Simulation summary

Q: What does rVV10 give for ZrSe$_{2}$ (zirconium diselenide) (R-3m)?
A: The volume is 26 Å^3/atom.

Q: What does PET-OMat-S+D3(BJ) (machine-learned potential) give for vacancy-ordered double perovskite cesium zirconium bromide?
A: The E$_{form}$ is -2.0 eV per atom.
Measurements on it find a formation enthalpy of -1665 kJ/mol, or -1.917 eV/atom (298 K).

Task: estimate the TM result for Co$_{2}$ZrBSi (I4mm).
Answer: volume 12 Å^3/atom

Task: estimate the N12 result for PtLaSi$_{3}$ (I4mm).
Answer: volume 17 Å^3/atom

Task: estimate the PBE0 result for RuYNaH$_{6}$ (F-43m).
Answer: min. optical phonon freq. at Γ (imag. as negative) 169.8 cm^-1

Task: estimate the PET-OMAD-S (machine-learned potential) result for Cd$_{2}$NH (R-3m).
Answer: volume 13 Å^3/atom

Q: What does MACE-MPA-0 (machine-learned potential) give for Ga$_{2}$Co$_{3}$MnW$_{2}$ (I4mm)?
A: The E$_{form}$ is -0.1 eV per atom.

Task: estimate the DFT-LDA result for Y2PdAg (P4/mmm).
Answer: N(E) within ~0.2 eV of E$_{F}$ 0.781 states/eV per atom

Task: estimate the WC result for Zn$_{5}$CdS$_{4}$Se$_{2}$ (P3m1).
Answer: volume 21 Å^3/atom

Q: What does DFT (PBEsol) give for InTl$_{2}$H$_{3}$F$_{6}$ (C2/m)?
A: The E$_{form}$ is -1.7 eV per atom.

Q: What does TM give for BiTaK$_{2}$O$_{6}$ (Fm-3m) (remark: doubtful)?
A: The hole effective mass (harmonic mean over directions) is 1.435 mₑ.

Task: estimate the r2SCAN meta-GGA result for Cd$_{3}$Pt$_{2}$ (P-3m1).
Answer: calculated density 12.19 g/cm^3, mean nearest-neighbor separation 2.730 Å, a 4.559 Å, lattice constant c 5.502 Å and mean distance between the platinum site and the 11 closest atoms 2.878 Å

Task: estimate the DFT-LDA result for CdPbTe$_{2}$ (P3m1).
Answer: hole effective mass (harmonic mean over directions) 0.566 mₑ

Task: estimate the vdW-DF3-opt1 result for GaScLi$_{2}$Se$_{4}$ (I-4) (remark: without LO-TO splitting).
Answer: maximum zone-center phonon frequency (no LO-TO splitting) 339 cm^-1

Task: estimate the DFT (PBEsol) result for VS2 (R3m).
Answer: N(E) within ~0.2 eV of E$_{F}$ 0.713 states/eV per atom, mean magnitude of the group velocity on the Fermi surface 1.975 10⁵ m/s, spin polarization P close to the Fermi level -28.17 % and maximum atom-resolved spin moment 0.507 μB

Task: estimate the TM result for Ni$_{2}$CoSi$_{6}$ (P-3m1).
Answer: E$_{form}$ -0.5 eV per atom